Calculated properties

- InGaZnO₄ (amorphous, low density, 5.53 g/cm³), O atom (bonded to 1 In and 2 Ga; 3.86 Å from the defect) at an O vacancy (charge +2; the missing O was bonded to 3 In and 1 Zn; nearest metals In at 2.2 Å, In at 2.4 Å, In at 2.8 Å, In at 3.3 Å and Zn at 3.5 Å): DFT (r2SCAN) (remark: not checked against measurements; a learned potential made the glass; includes a lasting rearrangement of the glass; without the cell's charged background, about 0.2 eV higher per unit of positive charge; with the core hole its sign may differ) initial-state O 1s core-level binding energy shift relative to the O average in the defect-free film 1.07 eV, defect-induced initial-state shift in the O 1s binding energy of the same atom 0.32 eV